DFT results

Formula	Space group	Method	Isochoric specific heat at 298 K [J/(g K)]
O3 Pb1 Ti1	P2/c, No. 13	r²SCAN	0.327